Calculated properties

A Zn atom (bonded to 4 O; 2.95 Å from the defect) at an O vacancy holding one H (charge +1; as H on metal; the missing O was bonded to 1 In, 1 Ga and 1 Zn; nearest metals Ga at 1.8 Å, Zn at 2.1 Å, In at 2.4 Å, Zn at 3.0 Å and Ga at 3.5 Å) in InGaZnO₄ (amorphous) was studied in DFT (r2SCAN) (remark: such values missed their lab check; a learned potential made the glass; includes a lasting rearrangement of the glass), where its quadrupole coupling C_Q of ⁶⁷Zn equals 17.5 MHz and its field-gradient asymmetry η equals 0.62.